r2SCAN+rVV10 predicts that a C atom (bonded to 3 H and C; one of 4 alike) of intact adsorbed SiH3(NiPr2) on dehydrated amorphous SiO₂ with strained, exposed Si sites and 1.4 free OH/nm² (coverage 0.69 per nm²) (remark: one small patch, and a learned potential made the glass; the surface is metastable, as it has a lower form; at best metastable, as a reacted form is lower) has a shortest C–H bond of 1.08 Å, a longest C-H bond distance of 1.09 Å, a d_C-C of 1.52 Å and a vertical offset Δz from the highest non-H atom of the pre-adsorption surface of -0.3 Å.